Computed values

At the r2SCAN+rVV10 level, CuAuTe2 (I-42d) shows a formation energy from the elements of 0.0 eV/atom.
According to r2SCAN+U+rVV10, Mn$_2$SnCl$_6$ (No. 162) has a formation energy from the elements of -1.4 eV/atom.